First-principles data

| crystal | symmetry | system | theory | remark | apparent carrier density from the size of the mean Hall coefficient at 295 K [×10²² cm⁻³] | Hall mobility at 295 K per nm of mean free path [cm²/(V s)] |
|---|---|---|---|---|---|---|
| BaPtGe3 | I4mm | r2SCAN-optimized geometry | LAK + Boltzmann transport with a constant mean free path | the same calculation in r2SCAN missed its lab check | 4.73 | 0.737 |
| RbAg5Se3 | P4/nbm | r2SCAN structure | LAK + Boltzmann transport with a constant mean free path | the same calculation in r2SCAN missed its lab check; its Fermi surface is small, so slight doping could change this greatly; so anisotropic that a polycrystal's value can lie far from the mean | 0.00407 | 9.87 |
| B2 LaZn | - | r2SCAN-optimized geometry | HSE06 + Boltzmann transport with a constant mean free path | the same calculation in r2SCAN missed its lab check; the lattice has imaginary phonons at 295 K in one or more functionals | 4.68 | 1.06 |
| LaPdSn | Pnma | r2SCAN structure, axes b < a < c | HSE06 + Boltzmann transport with a constant mean free path | the same calculation in r2SCAN missed its lab check | 2.35 | 1.26 |
| CsCl-type LiAg | Pm-3m | r2SCAN-optimized geometry | PBEsol + Boltzmann transport with a constant mean free path | the same calculation in r2SCAN missed its lab check | 5.03 | 1.28 |
| Sc5Sn3 | P63/mcm | r2SCAN-optimized geometry | r2SCAN with spin–orbit coupling + Boltzmann transport with a constant mean free path | the same calculation in r2SCAN missed its lab check | 1.12 | 1.50 |
| Nb7Ru6B8 | P6/m | r2SCAN structure | HSE06 + Boltzmann transport with a constant mean free path | the same calculation in r2SCAN missed its lab check; so anisotropic that a polycrystal's value can lie far from the mean | 1.49 | 1.71 |
| Zr5Ni4Al | P4/m | r2SCAN-optimized geometry | r2SCAN with spin–orbit coupling + Boltzmann transport with a constant mean free path | the same calculation in r2SCAN missed its lab check | 1.52 | 2.02 |
| Sc2Pd | Fd-3m | r2SCAN-optimized geometry | r2SCAN with spin–orbit coupling + Boltzmann transport with a constant mean free path | the same calculation in r2SCAN missed its lab check; it has a gap, or nearly one, in some functional, so may be no metal | 0.700 | 1.43 |
| La3Ni2B2N3 | I4/mmm | r2SCAN-optimized geometry | PBEsol + Boltzmann transport with a constant mean free path | the same calculation in r2SCAN missed its lab check; so anisotropic that a polycrystal's value can lie far from the mean | 1.96 | 2.20 |
| CsCl-type CaPd | - | r2SCAN-optimized geometry | PBEsol + Boltzmann transport with a constant mean free path | the same calculation in r2SCAN missed its lab check | 5.44 | 0.693 |
| TaMo2B2 | P4/mbm | r2SCAN-optimized geometry | r2SCAN with spin–orbit coupling + Boltzmann transport with a constant mean free path | the same calculation in r2SCAN missed its lab check | 2.74 | 1.91 |
| Ir4Si5 | P21/m | relaxed using the r2SCAN functional, b the shortest axis and c the longest | r2SCAN + Boltzmann transport with a constant mean free path | this method missed its lab check; so anisotropic that a polycrystal's value can lie far from the mean | 1.51 | 1.42 |
| CaIrSn2 | Cmcm | r2SCAN-relaxed structure, a < c < b | r2SCAN + Boltzmann transport with a constant mean free path | this method missed its lab check | 1.65 | 1.87 |
| LaPdSb | P63/mmc | r2SCAN-optimized geometry | r2SCAN with spin–orbit coupling + Boltzmann transport with a constant mean free path | the same calculation in r2SCAN missed its lab check; without dispersion, so weakly bound layers or chains may lie too far apart; so anisotropic that a polycrystal's value can lie far from the mean | 0.381 | 1.10 |
| MoZn7 | Fm-3m | r2SCAN-optimized geometry | PBEsol + Boltzmann transport with a constant mean free path | the same calculation in r2SCAN missed its lab check | 2.37 | 1.50 |
| Zr5Pb3Te | P63/mcm | r2SCAN structure | HSE06 + Boltzmann transport with a constant mean free path | the same calculation in r2SCAN missed its lab check | 1.14 | 1.18 |
| La3In4Ge | I4/mcm | r2SCAN-optimized geometry | PBEsol + Boltzmann transport with a constant mean free path | the same calculation in r2SCAN missed its lab check; the mean Hall coefficient's sign depends on the scattering that is assumed | 6.01 | 0.342 |
| CaIn | I4/mmm | r2SCAN-optimized geometry | r2SCAN + Boltzmann transport with a constant mean free path | this method missed its lab check; so anisotropic that a polycrystal's value can lie far from the mean | 2.15 | 1.41 |
| PbTaSe2 | P-6m2 | r2SCAN-optimized geometry | r2SCAN with spin–orbit coupling + Boltzmann transport with a constant mean free path | the same calculation in r2SCAN missed its lab check; the lattice has imaginary phonons at 295 K in one or more functionals; so anisotropic that a polycrystal's value can lie far from the mean | 1.25 | 2.40 |
| IrSn4 | Ccce | r²SCAN geometry, c < a < b setting | HSE06 + Boltzmann transport with a constant mean free path | the same calculation in r2SCAN missed its lab check | 1.21 | 2.58 |
| YHg3 | P63/mmc | r2SCAN-optimized geometry | r2SCAN with spin–orbit coupling + Boltzmann transport with a constant mean free path | the same calculation in r2SCAN missed its lab check; the mean Hall coefficient's sign depends on the scattering that is assumed | 12.1 | 0.361 |
| Cu3SbS4 | Pmn21 | r2SCAN structure, axes c < b < a | LAK + Boltzmann transport with a constant mean free path | the same calculation in r2SCAN missed its lab check; its Fermi surface is small, so slight doping could change this greatly; it has a gap, or nearly one, in some functional, so may be no metal | 0.000865 | 16.7 |
| Ca4In2N | I41/amd | r2SCAN structure | r2SCAN with spin–orbit coupling + Boltzmann transport with a constant mean free path | the same calculation in r2SCAN missed its lab check; so anisotropic that a polycrystal's value can lie far from the mean | 0.520 | 3.16 |